Calculated properties

Pd₆SiSb in P4/mmm by DFT-PBEsol => density of electronic states g(E) within roughly 0.2 eV on either side of the Fermi level 0.406 states/eV per atom